Simulation summary

Compound; Space group; Case; Theory; Remark; Result
tetragonal SrPdSb; I41md; neutral Sr vacancy, 30 atoms per supercell; DFT-PBEsol; -; electronic DOS in a window of about ±0.4 eV centered on the Fermi energy 0.517 states/eV per atom
orthorhombic FeOsIn6; Pmn21; -; DFT-PBEsol; -; average volume per atom 21.3 Å³ per atom
rhombohedral Hf4Ti4C5; R3m; Cl at the C position (site 3 of 3), 1 in every 10 substituted; DFT-r2SCAN; -; substitutional energy 0.51 eV
AuIn2; Fm-3m; Mn substituting for Au, 1 in 8; DFT (LDA); doubtful: a missing or small moment may come from starting with too little spin, or none; substitutional energy 2.03 eV
RbK3Au2P2; Pm; neutral Au interstitial, 32-atom cell; DFT-r2SCAN; -; maximum host-atom displacement 0.998 Å
orthorhombic Ti3Nb3Al10; Cmmm; -; r2SCAN+rVV10; -; electronic DOS in a window of about ±0.4 eV centered on the Fermi energy 0.484 states/eV per atom
Cd2HgS2Se; Imm2; -; mBEEF; doubtful: it includes the strain energy of another functional's geometry; enthalpy of formation -0.55 eV per atom
orthorhombic perovskite YScO3 (001) surface; -; film 10.8 angstroms in thickness; DFT (LDA); -; ionisation energy 5.92 eV
tetragonal TaNb4CN4; I4mm; neutral Nb vacancy (site 1 of 4), 50 atoms per supercell; r2SCAN-L; doubtful: the average over energy may be far from the value at the Fermi level itself, and can even change the other way; electronic DOS in a window of about ±0.4 eV centered on the Fermi energy 0.376 states/eV per atom
trigonal Sc2Pd3Al; P-3m1; -; DFT-PBEsol; -; lowest Γ-point phonon frequency excluding acoustic modes (imaginary reported as negative) 41.95 1/cm
rhombohedral Sc4RhPd2Au (10-10) surface; R-3m; film 6.7 angstroms in thickness; DFT-HSE06; -; work function φ 3.28 eV
trigonal BeZn2SeTe2 (11-20) surface; P3m1; film 8.2 angstroms in thickness; DFT-HSE06; -; "mean nearest-neighbour distance 2.398 Å; height difference between the highest and lowest nuclei in the film 7.030 Å; smallest interatomic separation 2.136 Å"
orthorhombic YTaN2O; Ima2; -; DFT-r2SCAN; -; B0 219 GPa
trigonal Zr2Ni4GaSb (10-10) surface; P-3m1; film 3.6 angstroms in thickness; HSE03+SOC; -; electronic DOS in a window of about ±0.2 eV centered on the Fermi energy 0.632 states/eV per atom
rhombohedral GeSbTe3; R3m; sheet, 2-layer stack; rVV10; doubtful; electronic DOS in a window of about ±0.2 eV centered on the Fermi energy 0.613 states/eV per atom
CaTa2O6; C2/m; neutral Ta vacancy, 36-atom cell; DFT-HSE06; -; "average outward displacement of the defect's nearest neighbors -0.230 Å; maximum host-atom displacement 1.593 Å"
monoclinic Li2MgSnS4; Pc; -; DFT-r2SCAN; -; average distance from S to its 4 nearest neighbors 2.436 Å
monoclinic NbW2Mo8; C2/m; -; PET-OMat-S (machine-learned potential); -; "modulus of rigidity (Hill average) 113.0 GPa; Young's modulus (Voigt–Reuss–Hill average) 294.6 GPa; ν (Hill average) 0.304; isotropic aggregate VP 5.892 km s⁻¹; S-wave velocity of the polycrystalline material 3.128 km s⁻¹; Debye temperature (elastic) 412.5 K"
orthorhombic Y2IrNiAl; Imm2; -; HISS; -; electronic DOS in a window of about ±0.4 eV centered on the Fermi energy 0.509 states/eV per atom
tetragonal SrZn2GeSi (100) surface; I4mm; film 4.3 angstroms in thickness; r2SCAN+SOC; doubtful: it includes the strain energy of another functional's geometry; specific surface energy 0.91 J/m²
ZrRh3Ge2; P63/mmc; (10-10) surface, 11.0 Å film; DFT-r2SCAN; -; computed bandgap 0.00 eV
rhombohedral MgY2Ni9; R3m; -; optB88-vdW; -; "electronic DOS in a window of about ±0.4 eV centered on the Fermi energy 1.016 states/eV per atom; spin polarisation in the vicinity of the Fermi level -13.60 %; max. atomic spin moment ms 0.188 μ_B"
monoclinic Zr2Ta3Ge4 (010) surface; P21/c; film 13.9 angstroms in thickness; r2SCAN+SOC; -; electronic DOS in a window of about ±0.2 eV centered on the Fermi energy 0.415 states/eV per atom
hexagonal BaMg6Zn4; P-6m2; Cu at the Zn position (8-fold site), 1 in every 12 substituted; HISS; -; electronic DOS in a window of about ±0.4 eV centered on the Fermi energy 0.353 states/eV per atom